First-principles data

## rhombohedral Ba6RhAg (R-3)
DFT (r2SCAN) results
C11: 21.1 GPa
C12: 7.7 GPa
C13: 6.4 GPa
C33: 25.6 GPa
C44: 5.1 GPa
C14: -1.3 GPa

## Nb2CoP (P21/m)
DFT (r2SCAN) results
C46: 11.8 GPa

## tetragonal Pd5Cu2Au (I4/mmm)
DFT (r2SCAN) results
C11: 264 GPa
C12: 108 GPa
C13: 158 GPa
C33: 211 GPa
C44: 76.0 GPa
C66: 23.7 GPa

## hexagonal LaNi3Zn2 (P6/mmm)
DFT (r2SCAN) results
C11: 186 GPa
C12: 84.8 GPa
C13: 83.5 GPa
C33: 212 GPa
C44: 43.6 GPa